Computed values

r²SCAN run on barium disulfide [#140], biaxially strained by +1% in the (001) plane finished: cell parameter a = 6.427 Å, cell length c = 8.154 Å, crystal density = 3.973 g/cm^3, average nearest-neighbor distance = 2.501 Å, shortest center-to-vertex distance in the S coordination polyhedron = 2.108 Å, longest center-to-vertex distance in the S coordination polyhedron = 2.108 Å [measured: unstrained BaS2 (YbS2 type, C2/c): density = 3.84 g/cm³ (single crystal, X-ray density, X-ray diffraction)]
r²SCAN run on SnPb₃C₂Ge₂ [#25], biaxially strained by -1.6% in the (001) plane finished: cell parameter a = 3.831 Å, unit cell dimension b = 4.073 Å, cell length c = 12.22 Å, crystal density = 7.920 g/cm^3, average nearest-neighbor distance = 2.407 Å, shortest center-to-vertex distance in the Sn coordination polyhedron = 2.257 Å
r²SCAN run on Ti₃GaC₂ [#194] finished: cell parameter a = 3.078 Å, cell length c = 18.25 Å, crystal density = 5.263 g/cm^3, average nearest-neighbor distance = 2.221 Å
HSE06 run on NaHf2N3 [P-3m1], +0.5% biaxial strain in the (0001) plane finished: cell parameter a = 3.256 Å, cell length c = 8.320 Å, crystal density = 9.175 g/cm^3, average nearest-neighbor distance = 2.231 Å, shortest center-to-vertex distance in the Na coordination polyhedron = 2.590 Å, longest center-to-vertex distance in the Na coordination polyhedron = 2.590 Å
r²SCAN run on 18R-zinc sulfide finished: cell parameter a = 3.809 Å, cell length c = 56.07 Å, crystal density = 4.134 g/cm^3, average nearest-neighbor distance = 2.333 Å [measured: a = 3.82, c = 46.8 Å (15R, hexagonal axes); ZnS (phase not stated): density = 4.1 g/cm³ (Ag-activated, small amount)]
r²SCAN run on Cs₃AgTe [#176] finished: cell parameter a = 10.05 Å, cell length c = 5.619 Å, crystal density = 4.282 g/cm^3, average nearest-neighbor distance = 3.447 Å, shortest center-to-vertex distance in the Cs coordination polyhedron = 3.504 Å, longest center-to-vertex distance in the Cs coordination polyhedron = 3.936 Å
r²SCAN run on MgZrN₂ [#166] finished: cell parameter a = 3.213 Å, cell length c = 15.38 Å, crystal density = 5.198 g/cm^3, average nearest-neighbor distance = 2.239 Å
HSE06 run on Cd3Zn4Se7 [R3m], -2% biaxial strain in the (0001) plane finished: cell parameter a = 4.073 Å, cell length c = 72.87 Å, crystal density = 5.481 g/cm^3, average nearest-neighbor distance = 2.503 Å, shortest center-to-vertex distance in the Cd coordination polyhedron = 2.596 Å, longest center-to-vertex distance in the Cd coordination polyhedron = 2.640 Å